Formula; Symmetry; Functional; Remark; Energy of mixing from K2BaMo2O8 and K2BaW2O8 in the R-3m structure [meV/atom]
K2BaMoWO8; R3m; optB86b-vdW; doubtful: it includes the strain energy of another functional's geometry; 0.152